Computed values

formula & symmetry & case & functional & E$_{surf}$ [J/m2] \\
\hline
hexagonal Ti$_{2}$CdN (titanium cadmium nitride) & P6$_{3}$/mmc, #194 & (10$\bar{1}$1)-oriented surface & r²SCAN & 1.9 \\
orthorhombic MoFeSi (molybdenum iron silicide) & Pnma, #62 & (101)-oriented surface & r²SCAN & 2.7 \\
tetragonal ZrAsS(111) surface & P4/nmm, #129 & - & r2SCAN+rVV10 & 0.7 \\
orthorhombic Fe$_{2}$CoSn$_{3}$ intermetallic & Cmmm, #65 & (110)-oriented surface & r²SCAN & 0.9 \\
monoclinic AgSn$_{2}$As$_{3}$ (silver tin arsenide) & Cc, #9 & (001)-oriented surface & r2SCAN+rVV10 & 0.7 \\
rhombohedral Nb$_{4}$Re intermetallic & R$\bar{3}$m, #166 & (0001)-oriented surface & r²SCAN & 2.7 \\
orthorhombic Ti$_{2}$N (titanium nitride) & Cmcm, #63 & (001)-oriented surface, another cut of the same face & GGA-PBEsol & 2.1 \\
orthorhombic Sc$_{2}$Nb$_{3}$Ge$_{3}$ (scandium niobium germanide) & Amm2, #38 & (010)-oriented surface & r²SCAN & 1.8 \\